Calculated properties

r²SCAN+rVV10 gives Cs single atom on a free-standing 1H-WSe2 monolayer with a single O-for-Se substitution in the top Se layer (where it lands from below) an electrons lost by Cs according to Bader charge analysis of 0.90 e and a d_min(Cs–Se) of 3.49 Å.